Calculated properties

r2SCAN with spin–orbit coupling gives BaYAgTeSe2 (space group Cmcm) a spin-splitting energy ΔE (VB) of 0.00 meV, a valence-band spin-splitting strength αv of 0.00 eV Å, an energy separation of the spin-split conduction bands of 0.00 meV and a spin-splitting coefficient α for conduction electrons of 0.00 eV Å.

r2SCAN meta-GGA gives CuRh2Mg3Y3 (space group #189) a small-sphere absorption in water over the 400–700 nm range of 18 μm²/μm³ and a small-sphere absorption in water over the 700–1350 nm range of 4.9 μm²/μm³.

r2SCAN+U predicts that Ti4Sr4O11 (space group #38) has a volume scaling exponent of the magnetic moment of 0.47 and an inverse volume compressibility of 147 GPa.

r2SCAN meta-GGA predicts that FrPaS3 (space group Pm-3m) has a r2SCAN gap without SOC of 1.46 eV.